According to PBEsol, CuNiCo [P4mm, tetragonal] has a near-Fermi-level density of states (DOS, window half-width ≈ 0.2 eV) of 1.066 states/eV per atom, a degree of spin polarisation around EF of -66.24 %, a G_Hill of 89.36 GPa, a VRH-averaged elastic modulus E of 234.7 GPa, a stiffness matrix element C11 of 363.6 GPa and a stiffness matrix element C12 of 102.9 GPa.

At the PBEsol+D3(BJ) level, the neutral v(N) defect in ZnLi₄N₂ [R-3m, rhombohedral] (28-atom supercell, referenced to the pure elements) (remark: doubtful: it includes the strain energy of another functional's geometry) shows a formation energy E_f of 2.8 eV.

According to r2SCAN, the (010) surface of AgSn2Se3 [Immm] (5.7 Å film) has a specific surface energy of 0.2 J m⁻².

At the HSE06 level, the neutral Bᵢ defect in Ni₉TiSc₂ [P4/mmm, tetragonal] (48-atom supercell) shows a near-Fermi-level density of states (DOS, window half-width ≈ 0.4 eV) of 0.400 states/eV per atom.